First-principles data

When the (011) surface of CsYCdSe3 (Cmcm) is calculated with r²SCAN+rVV10, the surface energy per unit area is 0.49 J/m^2.

We ran r²SCAN+rVV10 on In2CdSiAs4(110) (I-42m, tetragonal) and found that its surface energy per unit area is 0.74 J/m^2.

When Ge3TeSe2(10-11) (P3m1, trigonal) is calculated with r²SCAN+rVV10, the surface energy per unit area is 0.46 J/m^2.

When Bi2In5Te(112) (I4/mcm, tetragonal) is calculated with r²SCAN+rVV10, the surface energy per unit area is 0.45 J/m^2.

We ran DFT-r2SCAN on the (11-24) surface of ZrAgZn (P63/mmc) and found that its surface energy per unit area is 1.50 J/m^2.

We ran r²SCAN+U on IrNiSbO6(101) (P4_2nm, tetragonal) and found that its surface energy per unit area is 1.59 J/m^2.

We ran DFT-r2SCAN on ordered YMg0.75Zn0.25(100) (P4/mmm, tetragonal) and found that its surface energy per unit area is 1.11 J/m^2.

When HgAg2GeS4(010) (Pc, monoclinic) is calculated with DFT-r2SCAN, the surface energy per unit area is 0.19 J/m^2.

When the (01-15) surface of CsBeCl3 (R3m) is calculated with r²SCAN+rVV10, the surface energy per unit area is 0.17 J/m^2.

We ran DFT-r2SCAN on Y3Sb2Te(110) (I4/mmm, tetragonal) and found that its surface energy per unit area is 0.54 J/m^2.

When GaNbNi2(10-10) (P6_3/mmc, hexagonal) is calculated with DFT-r2SCAN, the surface energy per unit area is 2.39 J/m^2.

When BiTlP2Se6(100) (P2_1/c, monoclinic) is calculated with r²SCAN+rVV10, the surface energy per unit area is 0.29 J/m^2.

When MnKTe2(110) (I-4m2, tetragonal) is calculated with DFT-r2SCAN, the surface energy per unit area is 0.08 J/m^2.

When Mo2GdTlO8(010) (Pbcn, orthorhombic) is calculated with r²SCAN+U, the surface energy per unit area is 0.16 J/m^2.

When the (110) surface of Hg2GeSiP4 (I-4) is calculated with DFT-r2SCAN, the surface energy per unit area is 0.83 J/m^2.

We ran DFT-r2SCAN on ordered Mg0.5Zn0.5O(320) (Pna2_1, orthorhombic) and found that its surface energy per unit area is 1.36 J/m^2.